DFT results

## CsCuS [Cmcm, No. 63]
MACE-MPA-0 (machine-learned potential) results
formation energy per atom: -0.8 eV atom⁻¹